Computed values

Task: estimate the RPBE//r²SCAN+rVV10 result for the reaction Bi (adatom) + P (top layer) → Bi (top layer) + P (adatom) (incorporation of an adatom) on GaP(110) clean surface (1.25 nm² cell) (remark: not checked against measurements).
Answer: reaction energy for incorporation (negative = exothermic) 0.79 eV

Task: estimate the rev-vdW-DF2//r²SCAN+rVV10 result for the reaction N (adatom) + As (top layer) → N (top layer) + As (adatom) (incorporation of an adatom) on AlAs(110) clean surface (1.36 nm² cell) (remark: not checked against measurements; includes a rearrangement of the surface).
Answer: reaction energy for incorporation (negative = exothermic) -1.37 eV